r2SCAN+U+rVV10 predicts that trigonal PbMgMnCl6 [P-31c] has a largest spin moment within a sphere of 4.49 μB.
r2SCAN+U gives SrMg14VO16 [Pmmm] a largest spin moment within a sphere of 2.11 μB.